Simulation summary

Th2HfO6 in P-3m1, (01-12) surface; DFT (r2SCAN); E_surf 1.0 J/m2
FeInO3 (100) surface in Pna21, #33; DFT (r2SCAN); E_surf 1.4 J/m2
ZrMn2Ir3 (10-11) surface in P-3m1, #164; DFT (r2SCAN); E_surf 2.2 J/m2
Ho2Rh3Ge5 (010) surface in Ibam, #72; DFT (r2SCAN); E_surf 1.2 J/m2
thallium(I) sulfide (0001) surface in P63/mmc, #194; r2SCAN+rVV10; E_surf 0.1 J/m2
nickel ditelluride (210) surface in Fd-3m, #227, no spin; r2SCAN+rVV10; E_surf 0.6 J/m2
Ti15FeC16 (100) surface in Im-3m, #229; DFT (r2SCAN); E_surf 1.7 J/m2
Ca2La3V3O13 (10-11) surface in P63/m, #176; DFT (r2SCAN); E_surf 0.8 J/m2